Calculated properties

With SCAN, we obtain for spinel CdCr2O4 (Fd-3m) (spins alternating (001) planes) a maximum atom-resolved spin moment of 2.814 μB.
Calculations on spinel Ni2GeO4 ((001)-plane biaxial strain: +1.5%) with PBEsol+U yield a maximum atom-resolved spin moment of 1.677 μB. As measured, unstrained Ni2GeO4 (cubic, Fd-3m) has an ordered moment of 2.2 μB (for Ni, 4.2 K).